Calculated properties

Formula; Symmetry; Functional; Result
F19 Fe3 Sr5; Cc, monoclinic; r²SCAN+U; "n(Fe 3d) per atom summed over filled states 5.5; band center ε_3d − E_VBM of occupied Fe states -5.11 eV; n(F 2p) per atom summed over filled states 5.7; band center ε_2p − E_VBM of occupied F states -2.03 eV"
NaSrInI4; Imma; r²SCAN+rVV10; "n(In 5s) per atom summed over filled states 2.0; band center ε_5s − E_VBM of occupied In states -2.73 eV; n(In 5p) per atom summed over filled states 1.0; n(I 5p) per atom summed over filled states 5.6; band center ε_5p − E_VBM of occupied I states -2.19 eV"